Computed values

At the PET-MAD-S 1.6 (machine-learned potential) level, AlAu$_3$SbP [P2$_1$/m, #11] shows a formation energy from the elements of -0.03 eV atom⁻¹.